Q: What does r2SCAN give for MoSiZr in Pnma (+1% biaxial strain in the (100) plane)?
A: The longest Zr bond length in the first coordination shell is 3.116 Å and the perpendicular strain ε⊥ along the (100) normal is -0.824 %.

Task: estimate the HSE06+D3 result for HI2Lu in P63/mmc (remark: doubtful: the cell may not be fully relaxed).
Answer: cell volume per atom 26.1 Å³ per atom